Computed values

Compound  Space group  Method  Average hole effective mass [m_e]
PbSn(BO3)2  R-3  r2SCAN, averaged at 300 K, over all directions  2.07
tetragonal GaAlTeO6  No. 102  r2SCAN+rVV10, without spin-orbit coupling, averaged at 300 K, over all directions  1.44
monoclinic Sr2ScRuO6  No. 12  r2SCAN+rVV10, without spin-orbit coupling, averaged at 300 K, over all directions  2.68
orthorhombic BaYCuTe3  No. 63  r2SCAN+rVV10, without spin-orbit coupling, averaged at 300 K, over all directions  0.48